Cu(100), with half a layer of Cl in fourfold hollows (c(2×2)), recoil ejection of CuCl from the surface, outward kick normal to the surface on all of CuCl including shared ligands, 8 Cu-Cu, 1 Cu-Cl, 3 Cl-Cu bonds to the surface, Cu 1.66 Å below the highest atom, A = 1.01 nm², T = 0 K; DFT-r2SCAN; mean length of its Cu-Cu bonds to the surface (before the kick) 2.53 Å; length of its Cu-Cl bond to the surface (before the kick) 2.44 Å; mean length of its Cl-Cu bonds to the surface (before the kick) 2.44 Å; Cu-Cl bond length within the group (before the kick) 2.44 Å; total Bader charge of the group (before the kick) -0.28 e; Bader charge of the kicked Cu (before the kick) 0.25 e